* BePbPSb [Cc], on the lattice of BeSnPSb: DFT-LDA calculated band gap 0.00 eV
* Zn6AuCuIr4 [No. 10]: HSE calculated band gap 0.00 eV
* SnCs2I6 [No. 225]: HSE calculated band gap 0.96 eV
* C14N2H6SeS [No. 1], at 3 GPa: TASK calculated band gap 1.81 eV
* TiCu2Zn [P4/mmm], on the lattice of MnCu2Zn: GGA-PBEsol calculated band gap 0.00 eV
* XeF2 [I4/mmm], +0.75% uniaxial strain along [001]: HSE06+D3 calculated band gap 4.79 eV
* Ru6Ag6CuNi3 [Fmm2]: BEEF-vdW calculated band gap 0.00 eV
* Pt4SnS10 [No. 12]: rev-vdW-DF2 calculated band gap 0.66 eV
* Ga3Al3Sb2PAs3 [Cm], +1.5% uniaxial strain along [100]: GW (G0W0@r2SCAN) calculated band gap 1.57 eV
* Co3Ni4 [R3], +4.5% shear strain between [1-100] and [0001]: GGA-PBEsol calculated band gap 0.00 eV
* Al2ZnO4 [No. 111]: HSE calculated band gap 4.98 eV
* GaBSbAs [No. 25]: r²SCAN calculated band gap 0.00 eV